## Ga2AlBP4 (P3m1), Se substituting for P (next to 1 Al and 3 Ga), 1 in 16
HSE06 results
computed highest occupied to lowest unoccupied eigenvalue gap: 0.000 eV